First-principles data

orthorhombic lithium tetrafluoronickelate(II) (space group Imma, orthorhombic) was studied in r²SCAN, where its ρ equals 3.50 g/cm³, its energy above the convex hull of competing phases equals 6 meV/atom and its cohesive energy (E_coh) equals 4.39 eV atom⁻¹. Measurements on Li2NiF4 (inverse spinel, Fd-3m) find a density of 3.44 g/cm³.
Within r2SCAN+D4, ZnGe2I6 (space group Pm) is found to have a ρ of 4.91 g/cm³ and an energy above the convex hull of competing phases of 49 meV/atom.
Within r²SCAN, monoclinic YAsP4 (space group P21/m, monoclinic) is found to have a ρ of 3.77 g/cm³, an energy above the convex hull of competing phases of 15 meV/atom and a cohesive energy (E_coh) of 4.05 eV atom⁻¹.
Within r²SCAN, monoclinic NaBiO2 (space group P21/c, monoclinic) is found to have a ρ of 5.66 g/cm³, an energy above the convex hull of competing phases of 70 meV/atom and a cohesive energy (E_coh) of 3.67 eV atom⁻¹.